Simulation summary

DFT (r2SCAN) run on Cu substituting for Al at the Σ5 (210)[001] symmetric tilt grain boundary in CsCl-type NiAl, 5.45 solute atoms per nm² finished: shortest copper-nickel distance = 2.52 Å, shortest copper-aluminum distance = 2.73 Å, nearest-neighbour Cu–Cu spacing (minimum) = 2.86 Å, Bader partial charge on the Cu solute = -0.15 e, extra boundary-normal displacement of the grains compared with the clean boundary (positive = expansion) = -0.10 Å